Calculated properties

| Formula | System | Theory | Remark | Result |
|---|---|---|---|---|
| α-cristobalite SiO2(101) with 4.9 single silanols per nm² | Si atom (in C4H12NOSi; bonded to H, O and N, and to O of the surface) of the adsorbed product of the step O-SiH2(NHtBu)* + OH → O-SiH(NHtBu)(OH)* + H (earlier: SiH2(NHtBu)2 binds at O-H and loses NHtBu as tBuNH2), coverage 0.61 per nm² | HSE06 ΔSCF on r2SCAN+rVV10 geometries | its lab check passed, but had no case like this; the product may have lower forms | BE(Si 2p3/2) relative to E_vac of the surface prior to adsorption (single-line experimental calibration) 107.74 eV; silicon 2p3/2 core-electron binding energy shift (ΔCEBE) from the same level in the substrate -0.95 eV |
| a Si dangling bond (backed by three Si) with added SH near the interface of Al2O3 on Si(001) | 0.9 Å into the Si from interface 1, the upper (001) face of Si against Al2O3 | HISS | one site in one model; shallow levels aren't counted; a lower structure may be missing; the passivant also bonds to other atoms | stable charge q for E_V ≤ E_F ≤ E_C of Si 0.00 e |
| gaseous Ru(HCOO)Cl3 | - | ωB97X-V | - | magnitude of the dipole moment 2.89 D |
| InAlP2(P-4m2):C_P 3.12%, 6.8×10²⁰ cm⁻³ | ordered alloy, periodic array of neutral dopants, at the undoped r2SCAN lattice, no spin-orbit coupling | TASK on r2SCAN geometries | not checked against measurements | depth of E_F below the valence-band edge for rigid undoped-host bands with the same hole count 0.220 eV; rigid-band density of states at the Fermi level of the undoped host at the same hole concentration 6.5e+21 per eV per cm³ |
| clean Ta(110) | C atom (in C5H12AlO; bonded to 3 H and C) of reacted AlMe2(OiPr) (split into C5H12AlO (on Ta) and H (on Ta)), coverage 0.81 per nm² | r2SCAN on r2SCAN+rVV10 geometries | other products may be lower | C Bader charge (ground state) 0.00 e; final-state Bader charge of C, including the core-hole charge -1.13 e; adsorbate Bader electron gain in the core-hole state (overstates charge transfer) 0.54 |
| atomic Zn on Zn-precovered Rh(111) (15.9 Zn/nm²) | 1.57 nm² cell | optB88-vdW//rev-vdW-DF2 | the same calculation in rev-vdW-DF2 missed its lab check on clean surfaces | E_ads (negative if bound) -0.42 eV |
| SiH3N(C(CH3)(NCH(CH3)2))(CH(CH3)2)* → SiH2N(C(CH3)(NCH(CH3)2))(CH(CH3)2)* + H* on Cu(111) | - | rev-vdW-DF2 | - | r(Si···H) of the scissile bond in the transition structure 1.93 Å; ν_imag of the transition state (magnitude, slab frozen) 555 cm^-1; net Bader charge on the adsorbate in the activated complex -0.13 e; ZPVE correction to the forward barrier height -0.07 eV |
| aluminum antimonide | Pd at an interstitial site, with the pure elements as reservoirs | hybrid DFT (HSE06) | a lower state may be missing; a hybrid suits this metal reservoir poorly; not checked against measurements | formation energy ΔE_f with the Fermi level at the center of the bandgap -0.20 eV; thermodynamically stable charge state at E_F = E_VBM + E_g/2 0.00 e; charge-state 0 formation energy (E_F at the VB maximum) -0.20 eV |